Computed values

| crystal | space group | functional | surface energy [J/m²] |
|---|---|---|---|
| Ba2NaBrO6(111) | Fm-3m | r2SCAN | 0.79 |
| CoCs2Br4(210) | Pnma | r²SCAN+rVV10 | 0.21 |